Simulation summary

Nb3VS6 (10-10) (space group P6_322), terminated by a half layer of Nb2S4 over Nb2VS4
functional: DFT (r2SCAN)
moment within spheres of topmost atoms (V): 1.92 μB

bixbyite In2O3, N–vacancy complex (N_{O}–Vac_{O})
functional: hybrid DFT (HSE06)
remark: the host may rearrange around N_O–v_O(+4)
metastable transition level above valence band (+5/+4): 0.31 eV
metastable transition level below conduction band (+5/+4): 2.30 eV
metastable transition level above valence band (+4/+3): 1.01 eV
metastable transition level below conduction band (+4/+3): 1.59 eV

LaMgGeBr (space group R-3m)
functional: hybrid DFT (HSE06)
calculated layer band gap: 1.38 eV

Tb2Si2O7 (space group P-1), (001) surface, ending in O over 2 O
functional: DFT (r2SCAN)
mean surface energy: 0.90 J/m²
filled surface states above valence top: 0.53 eV
empty surface states below conduction bottom: 0.32 eV
mean tensile surface stress averaged over directions: 2.4 N/m

HfZr3N (space group Pmn21), (001) surface, ending in half a plane of N over HfZr3
functional: DFT (r2SCAN)
work function: 4.26 eV

wurtzite GaN, As–N complex (As_{N}–N_{i})
functional: hybrid DFT (HSE06)
remark: As_N–N_i(-1) is lower with its parts further apart
binding energy (positive if they attract) (As_N(0) + N_i(-1) → As_N–N_i(-1)): -0.43 eV

Ba2Cu2Cd2S5 (space group C2/m), N atom occupying a S lattice site, 4i Wyckoff site with reduced coordinates (0.13, 0, 0.44)
functional: r2SCAN with HSE06 band edges
transition level above valence band (+1/0): 0.31 eV
transition level below conduction band (+1/0): 1.88 eV
transition level above valence band (0/-1): 0.69 eV
transition level below conduction band (0/-1): 1.50 eV

SrCa5S6 (space group C2/m), H interstitial, in the growth environment that most promotes this defect
functional: r2SCAN with HSE06 band edges
formation energy with Fermi level in mid gap: 1.83 eV

rutile GeO2 (space group P4_2/mnm), germanium–oxygen divacancy (Vac_{Ge}–Vac_{O})
functional: hybrid DFT (HSE06)
remark: the host may rearrange around v_Ge–v_O(+1); v_Ge–v_O can rearrange into a lower defect
net spin moment (charge +1): 1 μB

scheelite-type LuVO4 (001) (space group I4_1/a), terminated by 2 O over LuV
functional: DFT (r2SCAN)
tensile surface stress averaged over directions: 2.0 N/m

bulk 2H-WS2, B_{i} diffusion, -1 charge state
functional: hybrid DFT (HSE06)
migration barrier (within the (0 0 1) plane): 1.76 eV

LiYSiO4 (001) (space group P2_1/c), terminated by O over O and Li
functional: DFT (r2SCAN)
outer atoms move out from slab middle (O): -0.19 Å